[EAM (force field)] Ag6AuPd [P4/mmm], under biaxial strain of -1.6% in the (001) plane: energy relative to the unstrained structure = 2.757 meV atom⁻¹, average in-plane normal stress (+ tensile, − compressive) = -1.756 GPa
[PET-OMat-S (machine-learned potential)] O5VW [Pmm2], under biaxial strain of +1.5% in the (001) plane: energy relative to the unstrained structure = 7.260 meV atom⁻¹, average in-plane normal stress (+ tensile, − compressive) = 5.621 GPa
[r2SCAN] O2Ti-II [Pbcn], uniaxial strain ∥ [001]: +1%: energy relative to the unstrained structure = 0.906 meV atom⁻¹, uniaxial stress σ (positive in tension) = 2.848 GPa
[MACE-MPA-0 (machine-learned potential)] Fe3Co3Si2 [R3m], -1% biaxial strain in the (0001) plane: energy relative to the unstrained structure = 3.381 meV atom⁻¹, average in-plane normal stress (+ tensile, − compressive) = -4.979 GPa
[SevenNet-0 (machine-learned potential)] ReSTe [F-43m], under biaxial strain of +1.5% in the (001) plane: energy relative to the unstrained structure = 1.501 meV atom⁻¹, average in-plane normal stress (+ tensile, − compressive) = 0.692 GPa
[PBE] Bi2CaO6Sn [R-3], under biaxial strain of +0.75% in the (0001) plane: energy relative to the unstrained structure = 0.875 meV atom⁻¹, average in-plane normal stress (+ tensile, − compressive) = 1.355 GPa
[MACE-MPA-0 (machine-learned potential)] Al3Mg [Cmmm], under biaxial strain of -1.5% in the (001) plane: energy relative to the unstrained structure = 2.856 meV atom⁻¹, average in-plane normal stress (+ tensile, − compressive) = -1.704 GPa
[PET-OMat-S (machine-learned potential)] C2SiSn [P63mc], +4.5% [1-100]/[0001] shear strain: energy relative to the unstrained structure = 7.622 meV atom⁻¹, stress in shear = 4.098 GPa
[PBE] Sn2GeTe3 [P-3m1], +1.2% uniaxial strain along [1-100]: energy relative to the unstrained structure = 0.824 meV atom⁻¹, uniaxial stress σ (positive in tension) = 0.701 GPa
[MACE-MPA-0+D3(BJ) (machine-learned potential)] Mo2SSe2Te [P3m1], uniaxial strain ∥ [0001]: -1.5%: energy relative to the unstrained structure = 0.817 meV atom⁻¹, uniaxial stress σ (positive in tension) = -0.874 GPa
[MACE-MPA-0+D3(BJ) (machine-learned potential)] Ge3N4O2Si [P1], uniaxial strain ∥ [010]: -0.8%: energy relative to the unstrained structure = 0.352 meV atom⁻¹, uniaxial stress σ (positive in tension) = -1.089 GPa
[r2SCAN] In2Ga3AlSb6 [Cm], +2.4% shear strain between [010] and [100]: energy relative to the unstrained structure = 1.720 meV atom⁻¹, stress in shear = 0.712 GPa
[non-SCC DFTB (tight binding)] O2Si [P6222], under biaxial strain of -1% in the (0001) plane: energy relative to the unstrained structure = 1.118 meV atom⁻¹, average in-plane normal stress (+ tensile, − compressive) = -1.375 GPa
[PBEsol] As2Ge3P4Si3, isolated sheet, under an in-plane biaxial strain of +2%: energy relative to the unstrained structure = 7.384 meV atom⁻¹, mean in-plane 2D stress (positive = tensile) = 1.837 N/m
[MACE-MPA-0 (machine-learned potential)] HgSeTeZn [P2], under biaxial strain of -1.5% in the (001) plane: energy relative to the unstrained structure = 1.923 meV atom⁻¹, average in-plane normal stress (+ tensile, − compressive) = -0.773 GPa
[PBEsol] As2Ba2O2Zn3 [I4/mmm], under biaxial strain of -1.5% in the (100) plane: energy relative to the unstrained structure = 3.853 meV atom⁻¹, average in-plane normal stress (+ tensile, − compressive) = -1.944 GPa